Simulation summary

Co8Se3S13 (R3) / the study of a magnetic slab (r2SCAN) / excess magnetic moment of the highest-moment element at the surface relative to the bulk: 0.01 μB
monoclinic Ta2Mn2Co3NiSb4 (C2), face: (1 1 0) / the study of a magnetic slab (r2SCAN) / excess magnetic moment of the highest-moment element at the surface relative to the bulk: 0.02 μB
monoclinic CuMnS2 (Cm) / the study of a magnetic slab (r2SCAN) / excess magnetic moment of the highest-moment element at the surface relative to the bulk: 0.10 μB
tetragonal Mn2SbTe (I-42d) / the study of a magnetic slab (r2SCAN) / excess magnetic moment of the highest-moment element at the surface relative to the bulk: 0.00 μB
tetragonal HfTaMn2Co4Sb4 (I-4) / the study of a magnetic slab (r2SCAN) / excess magnetic moment of the highest-moment element at the surface relative to the bulk: 0.10 μB